Simulation summary

crystal  space group  functional  magnetic moment per atom [Bohr magnetons per atom]
BaZn(CO3)2  P21/m  r²SCANh  0.0
CGd2O  R-3m  DFT (PBE)  3.5
Ag3SbS4  Pmn21  DFT (r2SCAN)  0.0
AlAs2LiMg  P-4m2  r²SCAN+rVV10  0.0
PdZnZr  Pnma  DFT (r2SCAN)  0.0
HLaO2  Pmn21  r²SCAN+D4  0.0
B2Na2O6Ti  R-3m  r²SCAN+rVV10  0.0
WSbO5F  Imma  DFT (r2SCAN)  0.0